hybrid DFT (HSE06) gives Ca on La's site next to Si on Al's site in rhombohedral LaAlO3 (R-3c) an ε(+/0) − Ev of 0.15 eV and an Ec − ε(+/0) of 5.31 eV.
DD-RSH-CAM predicts that La on W's site in 2H-WS2 (P63/mmc) (remark: further charges may be stable) has an ε(0/−) − Ev of 0.40 eV, an Ec − ε(0/−) of 1.21 eV, an ε(−/2−) − Ev of 0.80 eV and an Ec − ε(−/2−) of 0.81 eV.
hybrid DFT (HSE06) gives a manganese interstitial defect in alpha-GeTe (remark: further charges may be stable) an ε(2+/+) − Ev of 0.49 eV and an Ec − ε(2+/+) of 0.23 eV.
r2SCAN with HSE06 band edges gives interstitial W in ZrO2 (P42/nmc) (remark: further charges may be stable) an ε(6+/4+) − Ev of 2.78 eV, an Ec − ε(6+/4+) of 2.92 eV, an ε(4+/2+) − Ev of 2.97 eV and an Ec − ε(4+/2+) of 2.74 eV.
DD-RSH-CAM gives a lithium atom occupying a strontium lattice site in tetragonal double perovskite GaSr2SbO6 an ε(0/−) − Ev of 1.60 eV and an Ec − ε(0/−) of 3.01 eV.
r2SCAN with HSE06 band edges gives a chromium atom occupying a magnesium lattice site in MgSeO4 (Cmcm, #63) (remark: further charges may be stable) an ε(0/2−) − Ev of 4.16 eV and an Ec − ε(0/2−) of 1.18 eV.
hybrid DFT (HSE06) predicts that a beryllium atom occupying a boron lattice site in SrB2O4 (Pbcn, #60) (remark: further charges may be stable) has an ε(+/0) − Ev of 0.47 eV and an Ec − ε(+/0) of 6.36 eV.
hybrid DFT (HSE06) predicts that a sulfur vacancy in rhombohedral MoS2 (site 3a at 0 0 0.42) has an ε(0/−) − Ev of 0.75 eV and an Ec − ε(0/−) of 0.54 eV.
DD-RSH-CAM predicts that interstitial H in RbTi2Br9 (P2/c) has an ε(+/0) − Ev of 1.84 eV and an Ec − ε(0/−) of 1.56 eV.
hybrid DFT (HSE06) gives Al vacancy in Ag2Al2TeS3 (C2) an ε(+/−) − Ev of 0.94 eV and an Ec − ε(+/−) of 1.66 eV.
hybrid DFT (HSE06) gives interstitial H in La2AgP2O (C2/m) an ε(+/−) − Ev of 0.24 eV and an Ec − ε(+/−) of 0.34 eV.
DD-RSH-CAM gives interstitial H in Sr2MgSb2 (Cmc21) an ε(+/−) − Ev of 0.70 eV and an Ec − ε(+/−) of 0.78 eV.